{"formula": "SiSe₂", "sg": "P-3m1, #164", "case": "+0.75% biaxial strain in the (0001) plane", "xc": "rVV10", "hole effective mass (harmonic mean over directions) [mₑ]": 0.395, "total energy per atom referenced to zero strain [meV per atom]": 1.227, "direction-averaged in-plane stress σip (positive for tension) [GPa]": 1.202}
{"formula": "Ga₄AlSb₅", "sg": "Cm, #8", "case": "+1.6% biaxial strain in the (11-20) plane", "xc": "DFT (LDA)", "volume [Å³ per atom]": 28.6}
{"formula": "NaCl-type NpBi", "xc": "optB88-vdW", "E_f [eV/atom]": 0.08}
{"formula": "Be₂Mg₃Se₂Te₃", "sg": "R3m, #160", "xc": "DFT-HSE06", "calculated energy gap [eV]": 2.25}
{"formula": "Ca₄NiAu₃", "sg": "Pmm2, #25", "xc": "PET-OMat-S (machine-learned potential)", "E_f [eV/atom]": -0.64}
{"formula": "NbSTe", "sg": "Cm, #8", "xc": "DFT (LDA)", "remark": "doubtful: it includes the strain energy of another functional's geometry", "E_f [eV/atom]": -0.86}
{"formula": "Cs₂ZnSi", "sg": "Cmcm, #63", "case": "-2% biaxial strain in the (001) plane", "xc": "DFT-r2SCAN", "hole effective mass (harmonic mean over directions) [mₑ]": 0.552, "total energy per atom referenced to zero strain [meV per atom]": 2.699, "direction-averaged in-plane stress σip (positive for tension) [GPa]": -0.592}
{"formula": "La₄PtO₈", "sg": "Cmmm, #65", "case": "at 1.5 GPa", "xc": "r2SCAN+D3(BJ)-ATM", "average electron effective mass [mₑ]": 0.59}
{"formula": "Au₂InSn", "sg": "P4/mmm, #123", "xc": "DFT-HSE06", "remark": "without LO-TO splitting", "highest Γ-point phonon frequency [cm⁻¹]": 186}
{"formula": "Fe3NiN4", "sg": "P-43m", "xc": "DFT-r2SCAN", "R(589 nm) [%]": 66.43, "imaginary refractive index (589 nm)": 4.277, "refractive index at 193 nm": 1.159}
{"formula": "RuCrP₂", "sg": "Pmc2₁, #26", "xc": "SevenNet-0 (machine-learned potential)", "bulk modulus K [GPa]": 144}
{"formula": "MgZn₅Se₂Te₄", "sg": "P3m1, #156", "case": "-1.2% biaxial strain in the (0001) plane", "xc": "DFT-PBEsol", "average electron effective mass [mₑ]": 0.11}